When PF5 (pentafluorophosphorane) (space group P63/mmc, No. 194) (+6.75% [1-100]/[0001] shear strain) is calculated with PBEsol+D3(BJ), the strain energy is 0.629 meV/atom and the σ_shear is 0.248 GPa.

We ran LDA (VWN) on B2 LuIr (space group Pm-3m, No. 221) (remark: doubtful: the k-mesh, or the interpolation on it, may be too coarse) and found that its electronic density of states near the Fermi level (within about 0.2 eV) is 0.210 states/eV per atom and its ⟨v_F⟩ is 2.287 10⁵ m/s.